First-principles data

At the r2SCAN level, the recoil ejection of O from the surface of bare amorphous InGaZnO4 (kick along the outward normal to the O atom, which has 1 O-In and 1 O-Ga bonds to the surface and is outermost, 1.16 nm² cell at 0 K) (remark: a learned potential made the glass) shows a bond length d_O–In to the substrate before the impulse of 2.01 Å, a bond length d_O–Ga to the substrate before the impulse of 1.79 Å, a q(O) of the kicked atom (Bader partitioning, before recoil) of -1.15 e, an average Bader charge on the bonded Ga neighbours prior to recoil of 1.84 e and an average Bader charge on the bonded In neighbours prior to recoil of 1.80 e.